Simulation summary

PBEsol ΔSCF on r²SCAN geometries predicts that a B atom occupying a Mg lattice site (BMg) in rock-salt MgO (charge -1, atom: O with 5 Mg at 1.96 to 2.05 Å, 3.0 Å from the defect) (remark: such values missed their lab check) has a change in oxygen 1s binding energy from its perfect-crystal value of -1.28 eV. r²SCAN ΔSCF on HSE06 geometries gives an O atom (bonded to 1 Hf at 2.05 Å and 2 In at 2.10 to 2.13 Å; at the interface) in a stack of HfO2/In-terminated InAs(001) (remark: atoms' shifts narrowly missed their lab check; one small model of the interface) an O 1s BE shift (reference: mean peak position inside the amorphous HfO2 film) of -0.45 eV. PBEsol ΔSCF on HSE06 geometries gives an O atom (bonded to 1 H at 0.96 Å, 1 Zn at 2.14 Å and 2 Hf at 2.15 to 2.76 Å; bonded to the added H; 1.0 Å into the amorphous HfO2 from the interface) at interstitial H (charge +1; 0.2 Å into the amorphous HfO2 from the interface) in a stack of amorphous In3GaZn2O8 capped with amorphous HfO2 (remark: atoms' shifts narrowly missed their lab check; one small model of the interface; includes this model's interface dipole) an O 1s core-level shift with respect to the mean binding energy in the interior of a-In3GaZn2O8 without the defect of 1.55 eV, an initial-state contribution to the O 1s core-level shift relative to the mean line position inside defect-free amorphous In3GaZn2O8 of 0.78 eV and a final-state contribution to the O 1s core-level shift relative to the mean line inside defect-free amorphous In3GaZn2O8 of 0.77 eV. HSE06 ΔSCF on r²SCAN geometries predicts that an O atom (neighbours In at 2.06 Å (which has 6 O), In at 2.07 Å (5 O), In at 2.23 Å (6 O)) in amorphous In2O3 (defect-free, melt-quenched sample 4) (remark: not checked against measurements; a learned potential made the glass) has an O 1s binding energy relative to the average for oxygen in the defect-free film of -0.28 eV.